A freestanding 1.3-nm-thick (110)-oriented thin film of cubic Al3Sc (Pm-3m, cubic) (9 atomic layers, Al-terminated on both sides, ordered Cl adlayer of 4.2 atoms/nm² on the top surface, T = 300 K, transport along [1-10]) was studied in r2SCAN (remark: not checked against measurements), where its ballistic conductance per width (Fermi level shifted by -0.2 eV) equals 7.88 G₀/nm, its ballistic conductance per width (Fermi level shifted by -0.1 eV) equals 8.19 G₀/nm, its ballistic conductance per width (Fermi level shifted by +0.1 eV) equals 7.75 G₀/nm and its ballistic conductance per width (Fermi level shifted by +0.2 eV) equals 6.97 G₀/nm. a Pb adatom on Cu(110) was studied in r2SCAN+rVV10 (remark: this method missed its lab check on barriers), where its hopping diffusion barrier in the easiest direction equals 0.211 eV, its hopping diffusion barrier in the second easiest direction equals 1.072 eV and its barrier for exchange with a surface atom equals 0.429 eV.